Calculated properties

1. RhAl(110) slab with one Ga atom substituted at the Rh site 4.3 Å below its Al/Rh-terminated surface: rev-vdW-DF2 (remark: this method missed its lab check on pure metals) reaction energy of Ga-for-Rh substitution by GaH₃ gas, with 3/2 H₂(g) and solid Rh as by-products 1.52 eV
2. gaseous Zn(iPr-amd)(C2H5), iPr-amd: N,N'-diisopropylacetamidinate: ωB97X-D3(BJ) μ 2.88 D
3. bare α-Al2O3(0001), band of the rock of CH3 bonded to Si (mixed with the antisymmetric Si-C stretch of CH3 bonded to Si; the 2nd highest in wavenumber of 3 such; 2 modes per cell) at the reacting site after the step SiMe3(NMe2) → SiMe3* + NMe2*, 1.4 nm² cell: rev-vdW-DF2 (remark: such values missed their lab check in r2SCAN+rVV10; the product may have lower forms) intensity-weighted average harmonic wavenumber 766 cm-1
4. GaN (P63mc), interstitial Mg at the threading edge (a-type) dislocation, Burgers vector 1/3⟨11-20⟩, line along [0001], glide plane (1-100), core structure: 8 ring, one defect per 10.4 Å of line: r2SCAN meta-GGA (remark: this method missed its lab check in Si; the clean core has a lower form, which was corrected for; the core shifts or is rebuilt, so it depends on the defects' spacing) binding energy to the dislocation (positive = attractive) at a Fermi level 0.5 eV above the VBM 3.86 eV, binding energy to the dislocation (positive = attractive) at a Fermi level 2.03 eV above the VBM 6.53 eV